Computed values

compound	case	functional	remark	(0/2-) transition level below the conduction band [eV]
O interstitial in amorphous InGaZnO4 (cooling rate 3 K/ps)	at a site where it rests at charge 0 as a peroxide ion, with O bonded to Zn at 2.08 Å, Ga at 2.20 Å, Zn at 2.21 Å, and O bonded to Ga at 1.93 Å, In at 2.20 Å	HSE06	a learned potential made the glass; not checked against measurements, and a related check on crystals missed; the RPA puts such levels lower in energy; one site in one model	0.71